Calculated properties

(101) face of alpha-cristobalite SiO₂ carrying 4.9 hydroxyls per square nanometre as single silanols, adsorbed product of the step O-Mo(NtBu)2(NMe2)* + O → O-Mo(NtBu)2(NMeCH2)* + OH (earlier: Mo(NtBu)2(NMe2)2 binds at O-H and loses NMe2 as HNMe2), adsorption density 0.61 nm⁻² / r2SCAN on r2SCAN+rVV10 geometries (remark: the product may have lower forms) / adsorbate-induced vacuum level shift relative to the adsorbate-free surface: -0.78 eV
amorphous Al2O3 with 7.2 OH per nm², reacted MoF6 (split into F5MoO (with O from the slab, with no bond to the surface) and F (on Al)), coverage 0.90 per nm² / r2SCAN on r2SCAN+rVV10 geometries (remark: one small patch, and a learned potential made the glass; the surface is metastable, as it has a lower form; includes a rearrangement of the slab; other products may be lower) / adsorbate-induced vacuum level shift relative to the adsorbate-free surface: 0.66 eV